Calculated properties

crystal, symmetry, method, interband ε2 at 0.5 eV, interband ε2 at 0.75 eV, interband ε2 at 1 eV, interband ε2 at 1.25 eV, interband ε2 at 1.5 eV, interband ε2 at 2 eV
BaZnGa, "Imm2, orthorhombic", r2SCAN, 35, 47, 36, 20, 23, 22
ScNiRu2Ga4, "R-3m, rhombohedral", r2SCAN, 76, 43, 35, 30, 30, 21